First-principles data

With DFT (PBEsol), we obtain for In3AlN3P (space group P3m1, #156) a density of states within about 0.2 eV of the Fermi energy of 0.095 states/eV per atom.
Calculations on n-butane (C4H10) with SCC-DFTB+LJ (tight binding) (remark: doubtful) yield an electron effective mass of 1.24 m₀.
With DFT-LDA, we obtain for TaFeTe2 (space group P3m1, #156) (spin spiral with a rotation angle of 120°) a magnetization M of 0.00 μB per atom.
Calculations on CuTaVO6 (space group P-1) (P-1 order with 67% unlike pairs) with DFT (PBEsol) (remark: not the ground state) yield an average volume per atom of 11.5 A^3/atom.
Calculations on platinum disulfide (PtS2) (space group R-3m, #166) (4 GPa) with evGW0@PBEsol yield a theoretical bandgap energy of 1.71 eV. Experiment gives PtS2 (P-3m1) at ambient pressure a band gap of 0.95 eV (layer-type structure).
Calculations on Ba2Hg2AsSbF2 (space group P4mm, #99) with DFT (PBEsol) (remark: doubtful: the cell is unstable against strain in DFT) yield an elastic stiffness c11 of 84.81 GPa, an elastic stiffness c12 of 35.10 GPa, an elastic stiffness c13 of 35.83 GPa, an elastic stiffness c33 of 48.25 GPa and an elastic stiffness c44 of -21.43 GPa.
With r2SCAN meta-GGA, we obtain for Pt4Cd3Al (space group I4/mmm) an elastic stiffness c33 of 235.1 GPa, an elastic stiffness c44 of 67.51 GPa, a polycrystalline transverse sound velocity of 2.027 km/s and a Debye temperature derived from elastic moduli of 267.0 K.
With r2SCAN+rVV10, we obtain for W2Ru5Ni (space group Amm2, #38) an average volume per atom of 13.6 A^3/atom.
With r2SCAN meta-GGA, we obtain for H3GaNF3 (space group Aem2, #39) (+1.5% biaxial strain parallel to (010)) an electron effective mass of 0.54 m₀.
Calculations on Co2PtAl4 (space group Imm2, #44) with DFT (PBEsol) yield a Debye temperature derived from elastic moduli of 403.8 K.
Calculations on Sr4Li3Sn (space group Pmm2, #25) with DFT (PBEsol) yield an average volume per atom of 36.0 A^3/atom.
With WC, we obtain for CsPbBr3 (space group P4/mbm) (-1.2% biaxial strain in the (001) plane) a theoretical smallest direct gap of 1.580 eV.
With HSE06 hybrid DFT, we obtain for CsKReBr6 (space group F-43m) (remark: not the ground state; doubtful) an electron effective mass of 1.27 m₀.
Calculations on Sr5N2Se2 (space group C2/m, #12) (+1.5% biaxial strain parallel to (001)) with DFT (PBEsol) yield a hole effective mass (harmonic mean over directions) of 1.441 m₀, a ΔE vs. the undeformed cell of 3.467 meV per atom and an average in-plane normal stress (+ tensile, − compressive) of 1.454 GPa.
With ωB97X, we obtain for Cs2SrSnGeSe4 (space group Cm, #8) a theoretical smallest direct gap of 5.503 eV.
With DFT (PBEsol), we obtain for YNi2Zn (space group Pmma, #51) (sheared by +3.6% between the [100] and [001] axes) a density of states within about 0.2 eV of the Fermi energy of 0.701 states/eV per atom, a ΔE vs. the undeformed cell of 1.119 meV per atom and a τ_shear of 0.732 GPa.